Si2H6* dissociation to SiH3SiH2* + H* over Si-precovered, Si-terminated tetragonal MoSi2(112) (16.9 adatoms/nm²), 1.24 nm² surface supercell by optB88-vdW//rev-vdW-DF2 (remark: the same calculation in rev-vdW-DF2 missed its lab check on clean surfaces' barriers; the layer has a lower arrangement that the search missed; the surface itself rearranges; counts from the reactant's rearranged layer) → energy of the transition state relative to the gas-phase reactant -0.18 eV
polar dissociation of an isolated H2NO molecule to NH2⁺ and O⁻ by electron impact by PBE0-D3(BJ)//ωB97X-D3(BJ) (remark: not checked against measurements) → thermochemical threshold energy at 0 K 13.69 eV
Cp(ads) → cyclo[CCHCHCHCH](ads) + H(ads) on TiN(100) (N/Ti termination) by rev-vdW-DF2 (remark: this method missed its lab check) → activation barrier from the adsorbed reactant 2.11 eV
AlCl3 on Si(110) whose top Si atoms each carry one H, non-dissociative adsorption, θ = 0.80 nm⁻² by ωB97M-V//r2SCAN+rVV10 (remark: not checked against measurements) → adsorption energy (against half a free Al2Cl6 molecule) 0.00 eV
N-substituted t-phase ZrO2 (space group P42/nmc), 3.12% of anion sites N, 1.56% of O sites vacant for charge compensation, in-plane lattice fixed to that of the (111)-oriented polar phase under +2% biaxial strain, own lowest-energy orientation, Zr32O61N2 supercell by r2SCAN+rVV10 (remark: not checked against measurements; the tetragonal cell is distorted, and is tetragonal only on average) → shortest edge of the pseudocubic cell 5.122 Å, middle edge of the pseudocubic cell 5.134 Å, longest edge of the pseudocubic cell 5.232 Å
SiO2 glass with six Si atoms per OH group (represented by Si36O75H6), reaction Si-O + NH3 → Si-NH2 + H-O of one molecule with one Si-O bond, for cleavage of one 1.64 Å bond selected for a low transition-state energy, where the attacked Si has 4 O neighbors and the departing O has 2 Si neighbors, with an Si–O–Si angle of 120° by transition-state theory on r2SCAN+rVV10 (remark: not checked against measurements; the glass is a bond-switching model; no tunnelling or back reaction) → log10 of the prefactor in s⁻¹ (including the zero-point term, 25 °C) 14.0, log10 of the rate constant in s⁻¹ (once the molecule is beside the bond, 400 °C) 6.6, log10 of the rate per bond in s⁻¹ (in equilibrium with the gas at 1 bar, 400 °C) 1.8, log10 of the prefactor in s⁻¹ (including the zero-point term, 400 °C) 13.3, log10 of the rate constant in s⁻¹ (once the molecule is beside the bond, 900 °C) 9.3, log10 of the rate per bond in s⁻¹ (in equilibrium with the gas at 1 bar, 900 °C) 3.1
bare Mo(110), inhibitor layer of hexafluoroacetylacetone (enol) (bound by Hhfac → C5HO2F6* + ½ H2), 1.54 nm² cell by r2SCAN+rVV10 (remark: this method missed its lab check on layers' densities and losses) → reaction energy per added molecule (from 0 to 0.7 per nm²) -4.28 eV, reaction energy per added molecule (from 0.7 to 1.3 per nm²) -4.32 eV, reaction energy per added molecule (from 1.3 to 2 per nm²) -3.97 eV, reaction energy per added molecule (from 2 to 2.6 per nm²) -2.75 eV, reaction energy per added molecule (from 2.6 to 3.3 per nm²) 1.22 eV
amorphous InGaZnO4 (cooled at 3 K/ps), Ga atom (neighbours O at 1.84, 1.84 and 2.02 Å; nearest metal Zn at 2.78 Å; 2.04 Å from the defect) with the most spin in its sphere at an O vacancy (charge +1; the missing O was bonded to 1 In, 1 Ga and 2 Zn; nearest metals Zn at 1.9 Å, Ga at 2.0 Å, In at 2.5 Å, Zn at 2.9 Å and Ga at 3.7 Å) by r²SCAN (remark: a learned potential made the glass; this form is never the stable one in HSE06) → net s spin on the atom (in its PAW sphere) 0.155 electrons, net p spin on the atom (in its PAW sphere) 0.121 electrons, net d spin on the atom (in its PAW sphere) 0.002 electrons
NH2/NH-terminated amorphous Si3N4 (4.3 NH2/nm², 4.3 NH/nm²), reaction [C5H9O2]* + HfCp(NMe2)3 → NMe2* + [C5H9O2]Hf(C5H5)(NMe2)2 (HfCp(NMe2)3 = (cyclopentadienyl)tris(dimethylamido)hafnium) at a full inhibitor layer of pivalic acid (bound by tBuCOOH + NH2* → C5H9O2* + NH3; 3.4 per nm²), less one molecule per cell,, 1.16 nm² surface unit cell by ωB97M-V//r2SCAN+rVV10 (remark: not checked against measurements; from a constrained structure, not a true saddle; its edge-sharing tetrahedra may be unusually reactive; one patch of a glass that a learned potential made; the slab has a lower form) → transition-state energy (relative to the separated reactants) 3.28 eV, activation barrier (from the adsorbed state) 4.20 eV
rutile SnO2 (space group P42/mnm), silicon at the tin position by r2SCAN with HSE06 band edges → highest stable charge 1 e, lowest stable charge 0.00 e
gas-phase EI fragmentation GaHCl + e⁻ → [GaCl]⁺ + H + 2e⁻ by r2SCAN-D4//ωB97X-D3(BJ) (remark: not checked against measurements) → thermochemical threshold energy at 0 K 10.95 eV
a-Al2O3 (7.2 OH/nm²), reaction [C5H7O2]* + AlMe2(OiPr) → Me* + [C5H7O2]AlMe(OiPr)* (AlMe2(OiPr) = isopropoxodimethylaluminium) at a full inhibitor layer of acetylacetone (enol) (bound by Hacac + OH* → C5H7O2* + H2O; 3.6 per nm²), 1.11 nm² slab cell, gas phase at 10 Pa by transition-state theory on r2SCAN+rVV10 (remark: not checked against measurements; a higher saddle may lie on the way; a product has no bond to the surface, and might desorb; an unconfirmed saddle; one patch of a glass that a learned potential made; the slab has a lower form; with estimated vibrations) → log10 of the net rate per site in s⁻¹, ignoring competing reactions (150 °C) -14.6, log10 of the net rate per site in s⁻¹, ignoring competing reactions (250 °C) -11.2, log10 of the net rate per site in s⁻¹, ignoring competing reactions (350 °C) -10.1
free-standing (111) slab of monoclinic (P21/c) HfO2 with 2 cation layers, 49 Å² surface cell, 4 H2O added to each of the top and bottom faces by r2SCAN+rVV10 (remark: not checked against measurements) → energy relative to the bulk monoclinic (P21/c) phase and free H2O at 0 K -125.7 meV per cation
Σ77 (8-23)[11-2] symmetric tilt grain boundary in CsCl-type RhAl by RPBE (remark: not checked against measurements) → work of separation 2.64 J/m²
surface reaction Al(N(CH3)2)Cl2(ads) → AlCl2(ads) + N(CH3)2(ads) on NiAl(110), Al/Ni-terminated by rev-vdW-DF2 (remark: this method puts whole depositions too far uphill) → reaction energy (each species adsorbed separately) 0.78 eV
GaN, chromium at the gallium position, charge 0, spin 3/2, about C1 symmetry, nucleus: Cr with 4 N at 1.95 to 1.99 Å, part of the defect and with the most spin by PBEsol on HSE06 geometries → net spin on the atom (in its Voronoi cell) 2.594 electrons